DFT results

BaSiO3 (barium metasilicate) in C2/c, temperature: 300
functional: Boltzmann equation in PET-MAD, on a structure that the potential relaxed and DFT didn't
relative coherence contribution to the lattice thermal conductivity at 300 K (BTE, machine-learned potential): 8.15 %
MLIP-BTE ratio of four-phonon to total scattering for heat-conducting modes at T = 300 K: 5.4 %
phonon mean free path at 50% cumulative lattice thermal conductivity at 300 K (BTE, machine-learning potential): 31.5 nm
aa component of the lattice thermal conductivity tensor at 300 K (phonon Boltzmann equation, ML interatomic potential): 2.34 W m-1 K-1
MLIP-based phonon thermal conductivity in the b direction at 300 K from Boltzmann transport theory: 2.42 W m-1 K-1
c-axis lattice thermal conductivity at 300 K from the Boltzmann transport equation with a machine-learned potential: 2.59 W m-1 K-1

NaMgAlP2 in P3m1, temperature: 300
functional: Boltzmann equation in PET-MAD, on a structure that the potential relaxed and DFT didn't
relative coherence contribution to the lattice thermal conductivity at 300 K (BTE, machine-learned potential): 1.87 %
MLIP-BTE ratio of four-phonon to total scattering for heat-conducting modes at T = 300 K: 12.8 %
phonon mean free path at 50% cumulative lattice thermal conductivity at 300 K (BTE, machine-learning potential): 19.4 nm
aa component of the lattice thermal conductivity tensor at 300 K (phonon Boltzmann equation, ML interatomic potential): 7.03 W m-1 K-1
MLIP-based phonon thermal conductivity in the b direction at 300 K from Boltzmann transport theory: 7.03 W m-1 K-1
c-axis lattice thermal conductivity at 300 K from the Boltzmann transport equation with a machine-learned potential: 1.68 W m-1 K-1

LiTaSe2 in P6_3/mmc, temperature: 300
functional: Boltzmann equation in PET-MAD, on a structure that the potential relaxed and DFT didn't
relative coherence contribution to the lattice thermal conductivity at 300 K (BTE, machine-learned potential): 1.40 %
MLIP-BTE ratio of four-phonon to total scattering for heat-conducting modes at T = 300 K: 11.4 %
phonon mean free path at 50% cumulative lattice thermal conductivity at 300 K (BTE, machine-learning potential): 28.5 nm
aa component of the lattice thermal conductivity tensor at 300 K (phonon Boltzmann equation, ML interatomic potential): 10.93 W m-1 K-1
MLIP-based phonon thermal conductivity in the b direction at 300 K from Boltzmann transport theory: 10.93 W m-1 K-1
c-axis lattice thermal conductivity at 300 K from the Boltzmann transport equation with a machine-learned potential: 3.29 W m-1 K-1

Ba3LaAlSiO8 in Pc, temperature: 300
functional: Boltzmann equation in PET-MAD, on a structure that the potential relaxed and DFT didn't
relative coherence contribution to the lattice thermal conductivity at 300 K (BTE, machine-learned potential): 35.81 %
MLIP-BTE ratio of four-phonon to total scattering for heat-conducting modes at T = 300 K: 10.8 %
phonon mean free path at 50% cumulative lattice thermal conductivity at 300 K (BTE, machine-learning potential): 10.2 nm
aa component of the lattice thermal conductivity tensor at 300 K (phonon Boltzmann equation, ML interatomic potential): 1.13 W m-1 K-1
MLIP-based phonon thermal conductivity in the b direction at 300 K from Boltzmann transport theory: 1.31 W m-1 K-1
c-axis lattice thermal conductivity at 300 K from the Boltzmann transport equation with a machine-learned potential: 0.98 W m-1 K-1

KTlAl2O4 in Pbca, temperature: 300
functional: Boltzmann equation in PET-MAD, on a structure that the potential relaxed and DFT didn't
relative coherence contribution to the lattice thermal conductivity at 300 K (BTE, machine-learned potential): 58.94 %
MLIP-BTE ratio of four-phonon to total scattering for heat-conducting modes at T = 300 K: 15.1 %
phonon mean free path at 50% cumulative lattice thermal conductivity at 300 K (BTE, machine-learning potential): 1.2 nm
aa component of the lattice thermal conductivity tensor at 300 K (phonon Boltzmann equation, ML interatomic potential): 1.29 W m-1 K-1
MLIP-based phonon thermal conductivity in the b direction at 300 K from Boltzmann transport theory: 1.93 W m-1 K-1
c-axis lattice thermal conductivity at 300 K from the Boltzmann transport equation with a machine-learned potential: 1.57 W m-1 K-1

AgCuCdGeTe4 in I-4, temperature: 300
functional: Boltzmann equation in PET-MAD, on a structure that the potential relaxed and DFT didn't
relative coherence contribution to the lattice thermal conductivity at 300 K (BTE, machine-learned potential): 3.61 %
MLIP-BTE ratio of four-phonon to total scattering for heat-conducting modes at T = 300 K: 18.0 %
phonon mean free path at 50% cumulative lattice thermal conductivity at 300 K (BTE, machine-learning potential): 81.4 nm
aa component of the lattice thermal conductivity tensor at 300 K (phonon Boltzmann equation, ML interatomic potential): 2.57 W m-1 K-1
MLIP-based phonon thermal conductivity in the b direction at 300 K from Boltzmann transport theory: 2.57 W m-1 K-1
c-axis lattice thermal conductivity at 300 K from the Boltzmann transport equation with a machine-learned potential: 2.18 W m-1 K-1

PdGe2O6 in P-31m, temperature: 300
functional: Boltzmann equation in PET-MAD, on a structure that the potential relaxed and DFT didn't
relative coherence contribution to the lattice thermal conductivity at 300 K (BTE, machine-learned potential): 1.07 %
MLIP-BTE ratio of four-phonon to total scattering for heat-conducting modes at T = 300 K: 2.1 %
phonon mean free path at 50% cumulative lattice thermal conductivity at 300 K (BTE, machine-learning potential): 85.4 nm
aa component of the lattice thermal conductivity tensor at 300 K (phonon Boltzmann equation, ML interatomic potential): 34.11 W m-1 K-1
MLIP-based phonon thermal conductivity in the b direction at 300 K from Boltzmann transport theory: 34.11 W m-1 K-1
c-axis lattice thermal conductivity at 300 K from the Boltzmann transport equation with a machine-learned potential: 35.14 W m-1 K-1

CsTlCu2O2 in P-4, temperature: 300
functional: Boltzmann equation in PET-MAD, on a structure that the potential relaxed and DFT didn't
relative coherence contribution to the lattice thermal conductivity at 300 K (BTE, machine-learned potential): 48.00 %
MLIP-BTE ratio of four-phonon to total scattering for heat-conducting modes at T = 300 K: 16.0 %
phonon mean free path at 50% cumulative lattice thermal conductivity at 300 K (BTE, machine-learning potential): 2.1 nm
aa component of the lattice thermal conductivity tensor at 300 K (phonon Boltzmann equation, ML interatomic potential): 0.40 W m-1 K-1
MLIP-based phonon thermal conductivity in the b direction at 300 K from Boltzmann transport theory: 0.40 W m-1 K-1
c-axis lattice thermal conductivity at 300 K from the Boltzmann transport equation with a machine-learned potential: 0.35 W m-1 K-1